Within r2SCAN meta-GGA, a Zn atom (bonded to 4 O; 2.54 Å from the defect) at interstitial H (charge +1; as a hydroxyl; nearest metals Ga at 2.3 Å, Zn at 2.4 Å, Zn at 2.5 Å, Zn at 2.6 Å and In at 3.1 Å) in amorphous mixed oxide of indium, gallium and zinc in the atomic proportions 1:1:2 (remark: such values missed their lab check; a learned potential made the glass; the sign means little, as η is near 1) is found to have a QCC C_Q for Zn-67 of -26.3 MHz and a quadrupolar asymmetry of 0.91. Within r2SCAN meta-GGA, a Zn atom (bonded to 4 O; 2.36 Å from the defect) at interstitial H (charge -1; as a hydroxyl; nearest metals Zn at 2.4 Å, Zn at 2.4 Å, Zn at 2.5 Å, In at 2.7 Å and In at 3.0 Å) in amorphous indium zinc oxide with an atomic In:Zn ratio of 1:1 (remark: such values missed their lab check; a learned potential made the glass; it may ionize in a larger cell; metals trap two of the electrons, and in HSE06 such forms are almost never as stable as charge +1) is found to have a QCC C_Q for Zn-67 of 40.6 MHz and a quadrupolar asymmetry of 0.14. Within r2SCAN meta-GGA, a Zn atom (bonded to 4 O; 3.88 Å from the defect) at interstitial H (charge -1; as H on metal; nearest metals Zn at 1.6 Å, Zn at 1.7 Å, In at 2.3 Å, Ga at 3.3 Å and Zn at 3.5 Å) in a-InGaZnO4 (low density, 5.53 g/cc) (remark: such values missed their lab check; a learned potential made the glass; usually not the lowest form at this charge; the sign means little, as η is near 1) is found to have a QCC C_Q for Zn-67 of 18.1 MHz and a quadrupolar asymmetry of 0.91. A Zn atom (bonded to 4 O at 1.89 to 2.12 Å) in amorphous gallium zinc oxide with an atomic Ga:Zn ratio of 1:1 (pristine structure from quench run 2) was studied in r2SCAN meta-GGA (remark: such values missed their lab check; a learned potential made the glass), where its QCC C_Q for Zn-67 equals -17.5 MHz and its quadrupolar asymmetry equals 0.46. A Zn atom (bonded to 4 O; 3.30 Å from the defect) at interstitial H (charge +1; as a hydroxyl; nearest metals Ga at 2.4 Å, In at 2.7 Å, In at 2.7 Å, Ga at 3.0 Å and Zn at 3.3 Å) in amorphous In-Ga-Zn oxide (In:Ga:Zn = 1:3:2) was studied in r2SCAN meta-GGA (remark: such values missed their lab check; a learned potential made the glass), where its QCC C_Q for Zn-67 equals 17.5 MHz and its quadrupolar asymmetry equals 0.55. A Zn atom (bonded to 4 O at 1.91 to 2.08 Å) in amorphous mixed oxide of indium, gallium and zinc in the atomic proportions 4:2:3 (pristine structure from quench run 4) was studied in HSE06 on r²SCAN geometries (remark: such values missed their lab check; a learned potential made the glass), where its QCC C_Q for Zn-67 equals -20.9 MHz. A Zn atom (bonded to 5 O at 1.95 to 2.19 Å) in amorphous mixed oxide of indium, gallium and zinc in the atomic proportions 5:1:3 (pristine structure from quench run 4) was studied in HSE06 on r²SCAN geometries (remark: such values missed their lab check; a learned potential made the glass), where its QCC C_Q for Zn-67 equals 21.5 MHz. Within r2SCAN meta-GGA, a Zn atom (bonded to 4 O at 1.93 to 2.03 Å) in amorphous mixed oxide of indium, gallium and zinc in the atomic proportions 2:1:1 (pristine structure from quench run 1) (remark: such values missed their lab check; a learned potential made the glass) is found to have a QCC C_Q for Zn-67 of -15.5 MHz and a quadrupolar asymmetry of 0.30. Within LAK on r²SCAN geometries, a Zn atom (bonded to 4 O; 3.68 Å from the defect) at interstitial H (charge +1; as a hydroxyl; nearest metals Zn at 2.4 Å, Ga at 2.5 Å, Zn at 2.6 Å, Zn at 2.8 Å and Zn at 2.9 Å) in amorphous mixed oxide of indium, gallium and zinc in the atomic proportions 1:3:6 (remark: such values missed their lab check; a learned potential made the glass; the sign means little, as η is near 1) is found to have a QCC C_Q for Zn-67 of 24.8 MHz. Within HSE06 on r²SCAN geometries, a Zn atom (bonded to 4 O; 3.14 Å from the defect) at interstitial H (charge -1; as H on metal; nearest metals Zn at 1.7 Å, Zn at 1.8 Å, Zn at 2.4 Å, Zn at 2.6 Å and Zn at 2.6 Å) in amorphous mixed oxide of indium, gallium and zinc in the atomic proportions 1:1:4 (remark: such values missed their lab check; a learned potential made the glass; usually not the lowest form at this charge) is found to have a QCC C_Q for Zn-67 of -22.2 MHz. Within HSE06 on r²SCAN geometries, a Zn atom (bonded to 4 O; 4.00 Å from the defect) at an O vacancy holding one H (charge +1; as H on metal; the missing O was bonded to 1 In, 1 Ga and 2 Zn; nearest metals Zn at 2.0 Å, Zn at 2.0 Å, In at 2.5 Å, Ga at 2.9 Å and Ga at 3.2 Å) in amorphous In-Ga-Zn oxide (In:Ga:Zn = 3:1:2) (remark: such values missed their lab check; a learned potential made the glass) is found to have a QCC C_Q for Zn-67 of 30.3 MHz. A Zn atom (bonded to 4 O; 1.88 Å from the defect) at an O vacancy (charge +2; the missing O was bonded to 1 In and 3 Zn; nearest metals Zn at 1.9 Å, In at 2.6 Å, Zn at 2.7 Å, Zn at 2.7 Å and Zn at 3.1 Å) in amorphous indium zinc oxide with an atomic In:Zn ratio of 1:3 was studied in LAK on r²SCAN geometries (remark: such values missed their lab check; a learned potential made the glass; the sign means little, as η is near 1), where its QCC C_Q for Zn-67 equals 12.2 MHz. Within r2SCAN meta-GGA, a Zn atom (bonded to 4 O at 1.90 to 2.08 Å) in amorphous Ga-Zn oxide (Ga:Zn = 1:5) (defect-free, quenched sample 2) (remark: such values missed their lab check; a learned potential made the glass) is found to have a QCC C_Q for Zn-67 of 27.0 MHz and a quadrupolar asymmetry of 0.41. Within r2SCAN meta-GGA, a Zn atom (with a share of the trapped electrons; neighbours O at 1.98, 1.98 and 2.01 Å; nearest metal In at 2.62 Å; 5.42 Å from the defect) at interstitial H (charge -1; as a hydroxyl; nearest metals In at 2.6 Å, In at 2.8 Å, In at 2.9 Å, Ga at 3.0 Å and In at 3.1 Å) in amorphous mixed oxide of indium, gallium and zinc in the atomic proportions 2:2:1 (remark: such values missed their lab check; a learned potential made the glass; the structure isn't a minimum in HSE06; metals trap two of the electrons, and in HSE06 such forms are almost never as stable as charge +1; includes a lasting rearrangement of the glass) is found to have a QCC C_Q for Zn-67 of 6.7 MHz and a quadrupolar asymmetry of 0.69. Within LAK on r²SCAN geometries, a Zn atom (bonded to 5 O; to 4 O without the defect; 3.23 Å from the defect) at an O vacancy (charge +2; the missing O was bonded to 3 In; nearest metals In at 2.1 Å, In at 2.3 Å, In at 2.9 Å, Zn at 2.9 Å and Zn at 3.1 Å) in amorphous In-Zn oxide (In:Zn = 1:5) (remark: such values missed their lab check; a learned potential made the glass; includes a lasting rearrangement of the glass) is found to have a QCC C_Q for Zn-67 of 10.9 MHz. Within LAK on r²SCAN geometries, a Zn atom (bonded to 6 O; to 5 O without the defect; 2.45 Å from the defect) at interstitial H (charge -1; as a hydroxyl; nearest metals Zn at 2.5 Å, In at 2.6 Å, In at 2.6 Å, Ga at 2.7 Å and Zn at 2.9 Å) in amorphous mixed oxide of indium, gallium and zinc in the atomic proportions 5:1:6 (remark: such values missed their lab check; a learned potential made the glass; it may ionize in a larger cell; metals trap two of the electrons, and in HSE06 such forms are almost never as stable as charge +1) is found to have a QCC C_Q for Zn-67 of 4.9 MHz. A Zn atom (bonded to 4 O at 1.92 to 2.23 Å) in amorphous Ga-Zn oxide (Ga:Zn = 2:1) (defect-free, quenched sample 1) was studied in r²SCAN with semicore states (remark: such values missed their lab check; a learned potential made the glass), where its QCC C_Q for Zn-67 equals 30.1 MHz. Within r2SCAN meta-GGA, a Zn atom (neighbours O at 1.93, 1.95 and 1.95 Å; H at 1.71 Å; nearest metal In at 2.92 Å; 1.71 Å from the defect) at an O vacancy holding one H (charge +1; as H on metal; the missing O was bonded to 1 In and 2 Zn; nearest metals In at 1.8 Å, Zn at 2.1 Å, Zn at 2.7 Å, In at 3.6 Å and In at 3.6 Å) in amorphous indium zinc oxide with an atomic In:Zn ratio of 5:1 (remark: such values missed their lab check; a learned potential made the glass) is found to have a QCC C_Q for Zn-67 of -19.3 MHz and a quadrupolar asymmetry of 0.76. A Zn atom (bonded to 4 O; 3.49 Å from the defect) at an O vacancy (charge +2; the missing O was bonded to 1 Ga and 3 Zn; nearest metals Ga at 2.1 Å, Zn at 2.2 Å, Zn at 2.3 Å, Zn at 2.7 Å and Zn at 3.2 Å) in amorphous mixed oxide of indium, gallium and zinc in the atomic proportions 2:1:2 was studied in HSE06 on r²SCAN geometries (remark: such values missed their lab check; a learned potential made the glass; includes a lasting rearrangement of the glass), where its QCC C_Q for Zn-67 equals -18.2 MHz. Within r2SCAN meta-GGA, a Zn atom (bonded to 5 O; 3.44 Å from the defect) at an O vacancy holding one H (charge +1; as H on metal; the missing O was bonded to 1 In, 2 Ga and 1 Zn; nearest metals Zn at 1.9 Å, In at 2.0 Å, Ga at 2.4 Å, Ga at 2.9 Å and Ga at 3.2 Å) in amorphous mixed oxide of indium, gallium and zinc in the atomic proportions 1:2:1 (remark: such values missed their lab check; a learned potential made the glass; includes a lasting rearrangement of the glass; the sign means little, as η is near 1) is found to have a QCC C_Q for Zn-67 of -16.0 MHz and a quadrupolar asymmetry of 0.97. Within r2SCAN meta-GGA, a Zn atom (bonded to 4 O; to 5 O without the defect; 2.34 Å from the defect) at interstitial H (charge +1; as a hydroxyl; nearest metals Zn at 2.3 Å, Zn at 2.3 Å, Zn at 2.7 Å, Zn at 2.7 Å and Ga at 2.8 Å) in amorphous mixed oxide of indium, gallium and zinc in the atomic proportions 2:1:3 (remark: such values missed their lab check; a learned potential made the glass) is found to have a QCC C_Q for Zn-67 of 23.0 MHz and a quadrupolar asymmetry of 0.65.